Simulation summary

[r2SCAN meta-GGA] YCoTi2N4 (P21/m): crystallographic density D_x = 6.09 g/cm³, E_coh = 6.15 eV atom⁻¹, N(E_F) = 0.181 per eV per atom
[r2SCAN+U+rVV10] VWO5 (P4/n): E_f = -2.26 eV atom⁻¹
[r2SCAN+U] CuMgV2O6 (P21/c): theoretical smallest direct band-gap energy E_g,dir = 0.90 eV
[HSE06 hybrid DFT] KLaTc2O6 (Pmn21): cell volume per atom = 12.2 Å³ per atom
[r2SCAN+rVV10] hafnium phosphide (HfP) (P63/mmc): E_f = -1.37 eV atom⁻¹
[r2SCAN+U+rVV10] CrSnF7 (P21): highest magnetic moment on any atom = 2.38 μB, μ_0M = 0.00 T, energy of the lowest non-ferromagnetic order relative to the ferromagnetic state = -4 meV per magnetic atom
[r2SCAN+rVV10] KZnP (P63/mmc): theoretical band gap = 1.36 eV
[r2SCAN+U+rVV10] AuVCl6 (Cmcm): cell volume per atom = 25.1 Å³ per atom